DFT results

Task: estimate the r2SCAN result for Ti replacing Al at the (101)[010] STGB in θ-CuAl2 (segregation site: most compressed Al, boundary area per solute atom = 0.92 nm²) (remark: not checked against measurements; a lower structure of the clean boundary exists).
Answer: segregation energy from a substitutional site in bulk CuAl2 (negative if bound) 0.49 eV